First-principles data

otherwise unpassivated Si(001)-(2×1), reaction H* + H* → H2(g) (recombinative desorption) at the two atoms of one dimer (Si-H and Sn-H), lateral cell area of 2.36 nm²; RPBE//r2SCAN+rVV10 (remark: r2SCAN+rVV10 missed its lab check on barriers; the surface rearranged as it relaxed); activation barrier 1.39 eV; reverse barrier (from the adsorbed products) 0.55 eV
α-cristobalite SiO<sub>2</sub>(101) surface with a single-silanol density of 4.9 nm⁻², reaction O-H* + HfCp(NMe2)3 → O-Hf(NMe2)3* + CpH (first ligand exchange), lateral cell area of 1.63 nm²; rev-vdW-DF2//r2SCAN+rVV10 (remark: r2SCAN+rVV10 missed its lab check on barriers; a higher saddle may lie on the way); activation barrier (from the adsorbed state) 0.81 eV; transition-state energy (relative to the separated reactants) -0.13 eV
otherwise hydrogen-terminated Si(110) surface, reaction Si2H5* + H* → SiH2* + SiH4(g) (elimination from an adsorbed fragment; the group's SiH3 leaves with the other site's H, and its Si atom bonds to that site) at two bonded surface atoms (Si-Si2H5 and Si-H), lateral cell size 1.25 nm²; HSE06-D3(BJ)//r2SCAN+rVV10 with a ωB97M-V cluster correction (remark: not checked against measurements; a lower path may exist); activation barrier 2.98 eV; reverse barrier (from the adsorbed products) 1.42 eV
otherwise H-covered Ge(001)-2×1, strained by −3.0% in its plane, reaction Cl* + H* → HCl(g) (recombinative desorption) at the two atoms of one dimer (Ge-Cl and Ge-H), 2.41 nm² cell; RPBE//r2SCAN+rVV10 (remark: r2SCAN+rVV10 missed its lab check on barriers); activation barrier 1.50 eV; reverse barrier (from the adsorbed products) 0.10 eV; overall barrier (largest rise from any state to a later one, desorption included) 1.50 eV
otherwise H-covered Si(001) with a (2×1) reconstruction, reaction F* + H* → HF(g) (recombinative desorption) at the two atoms of one dimer (Ge-F and Ge-H), lateral cell area of 2.36 nm²; r2SCAN+rVV10 (remark: this method missed its lab check on barriers); activation barrier 1.83 eV; reverse barrier (from the adsorbed products) 0.27 eV; overall barrier (largest rise from any state to a later one, desorption included) 1.89 eV
a-HfO<sub>2</sub> with 6.7 F/nm², ligand transfer F* + Zn(CH3)2 → CH3* + ZnF(CH3), which hands CH3 to a top Hf atom (originally bonded to 5 F and 1 O), A = 1.19 nm² per surface cell; ωB97M-V//r2SCAN+rVV10 (remark: r2SCAN+rVV10 missed its lab check on barriers; a higher saddle may lie on the way; a lower path may exist; one patch of a glass that a learned potential made; the barrier may be largely the molecule's release from another site; the surface is metastable, as it has a lower form); activation barrier (from the adsorbed state) 1.20 eV; transition-state energy (relative to the separated reactants) 0.24 eV; reverse barrier (from the adsorbed products) 0.24 eV; overall barrier (largest rise from any state to a later one, desorption included) 2.12 eV
amorphous Si3N4 with 4.3 NH2 and 4.3 NH per nm², reaction N-H* + RuCpEt(CO)2 → N-RuEt(CO)2* + CpH (RuCpEt(CO)2 = dicarbonyl(cyclopentadienyl)(ethyl)ruthenium), 1.16 nm² cell; HSE06-D3(BJ)//r2SCAN+rVV10 (remark: r2SCAN+rVV10 missed its lab check on barriers; a higher saddle may lie on the way; its edge-sharing tetrahedra may be unusually reactive; one patch of a glass that a learned potential made; the slab has a lower form); activation barrier (from the adsorbed state) 1.71 eV; transition-state energy (relative to the separated reactants) 0.81 eV
adsorbate-free (111) surface of CoSi<sub>2</sub> whose outermost trilayer is Si-Co-Si, reaction BuSH → C4H8* + HS* + H* (in which further bonds part too; BuSH = butanethiol), slab cell with a surface area of 1.10 nm²; rev-vdW-DF2//r2SCAN+rVV10 (remark: r2SCAN+rVV10 missed its lab check on barriers; a structure isn't fully relaxed); activation barrier (from the adsorbed state) 1.06 eV; transition-state energy (relative to the separated reactants) -0.06 eV